DFT results

Formula & Symmetry & System & Functional & Remark & Result \\
\hline
strontium aluminum arsenide (Sr$_3$Al$_2$As$_4$) & C2/c & - & HSE06 hybrid DFT & - & calculated E$_{gap}$ 1.8 eV \\
HfLaSbO$_6$ & P312 & - & Boltzmann equation in r²SCAN & - & ratio of coherence conductivity κ$_c$ to total lattice thermal conductivity κ$_L$ at room temperature (BTE with the r2SCAN functional) 2.91 %; max-to-min anisotropy ratio of the phonon thermal conductivity at room temperature from r²SCAN BTE calculations 1.43; minimum over directions of the lattice thermal conductivity κ$_l$ at room temperature from r2SCAN Boltzmann transport 4.72 W/m·K; r2SCAN Boltzmann-equation mean phonon linewidth relative to frequency at room temperature 1.35 %; Tr(κ$_L$)/3 at room temperature from DFT (r2SCAN) and the Boltzmann transport equation 6.06 W/m·K \\
Zn$_6$VO$_{16}$P$_3$ & P1 & - & r2SCAN meta-GGA & - & magnetization M 0.0 μB/atom \\
molybdenum technetium boride (MoTcB) & Cmcm & - & r2SCAN meta-GGA & - & calculated density 9.70 g/cm^3; formation energy ΔE$_{cp}$ relative to the most competing phases 99 meV atom⁻¹; cohesive energy (E$_{coh}$) 6.31 eV atom⁻¹; electronic DOS g(E$_F$) 0.64 per eV per atom \\
Pd5CuIn2 & Pbam & (031) surface & r2SCAN meta-GGA & - & surface formation energy 1.4 J/m^2 \\
yttrium scandium nitride (YScN$_2$) & R$\bar{3}$m & - & r²SCANh & - & volume 13 Å³/atom \\
antiperovskite CuCo$_3$N & - & - & revTPSS & - & calculated density 8.35 g/cm^3; electronic DOS g(E$_F$) 0.67 per eV per atom \\
AgCuAl2S4 & I-4 & - & r2SCAN meta-GGA & - & volume 20 Å³/atom \\
strontium magnesium germanide (Sr$_3$Mg$_4$Ge$_4$) & Immm & - & r²SCAN+rVV10 & - & volume 24 Å³/atom \\
NaAlTe2 & I4/mcm & - & HSE06 hybrid DFT & - & calculated E$_g$^dir 2.03 eV \\
lithium copper cobalt oxide (Li$_2$CuCoO$_4$) & Imma & (103) surface & r2SCAN meta-GGA & may be polar & surface formation energy 1.6 J/m^2 \\
wurtzite-stannite ZnCu$_2$SiS$_4$ & - & - & r2SCAN meta-GGA & - & modulus of rigidity (G) 38 GPa; Young's modulus 101 GPa \\